With r2SCAN+rVV10, we obtain for a Cl atom (in BCl2; bonded to B, and to Al of the surface) of the adsorbed product of the step BCl3 → BCl2* + Cl* on bare alpha-Al2O3 (0001) (adsorption density 0.73 nm⁻²) (remark: the product may have lower forms) a bonded Cl–B distance of 1.82 angstrom, a Cl–Al bond length to the surface of 2.40 angstrom and a height along the surface normal, measured from the adsorbate-free slab's topmost heavy atom of 2.6 angstrom.